Computed values

crystal, symmetry, case, theory, remark, work function [eV]
FeS₄Ti₂, C2/m, "(001) face, film thickness 10.0 Å", DFT (LDA), doubtful, 5.23
NbP, I4₁md, "(110) face, film thickness 5.9 Å", DFT (PBE), -, 3.66